Calculated properties

orthorhombic Ba$_{3}$Al$_{2}$N$_{4}$ [Pnna]
functional: G0W0 with the Bethe-Salpeter equation (from r²SCAN)
lowest direct exciton energy (G0W0+BSE): 2.66 eV
theoretical exciton binding energy E$_{b}$ accounted for in the optical band gap: 0.23 eV

alpha-SnS
functional: G0W0 with the Wannier-Mott model (from r²SCAN)
remark: with the binding by the Wannier-Mott model
lowest direct exciton energy (G0W0+BSE): 1.61 eV

B20 RuGe [P2$_{1}$3]
functional: G0W0 with the Wannier-Mott model (from r²SCAN)
remark: with the binding by the Wannier-Mott model
lowest direct exciton energy (G0W0+BSE): 0.40 eV

ZrSnO4 [P2/c]
functional: G0W0 with the Bethe-Salpeter equation (from r²SCAN)
lowest direct exciton energy (G0W0+BSE): 5.25 eV
theoretical exciton binding energy E$_{b}$ accounted for in the optical band gap: 0.55 eV